diffusion of the interstitial N along the coincidence interface of tetragonal WSi2(110) with Si-terminated 3C-SiC(111) (matched at 4:9 surface cells, rotated by 0.2°, SiC strained by -1.7% and -2.5%) was studied in DFT (PBEsol) (remark: the same calculation in r2SCAN missed its lab check; an idealized interface), where its segregation energy from the same defect in bulk WSi2 (negative if bound) equals -3.55 eV.

Within DFT (PBEsol), diffusion of the pair of substitutional Ta and a vacancy on Si sites along the (112)[1-10] symmetric tilt grain boundary in C11b WSi2 (remark: not checked against measurements) is found to have a segregation energy from the same defect in bulk WSi2 (negative if bound) of -2.85 eV.